DFT results

SiMe2(NMe2)2 adsorbed on Mo(110), with half a layer of O in threefold hollows (2×1), coverage 0.89 per nm², intact; r2SCAN+rVV10; shortest bond from adsorbate N to surface Mo: 2.35 Å; shortest bond from adsorbate Si to surface O: 1.91 Å; largest change in Si-N bond length on adsorption: 0.208 Å; largest change in C-N bond length on adsorption: 0.042 Å; largest change in Si-C bond length on adsorption: 0.034 Å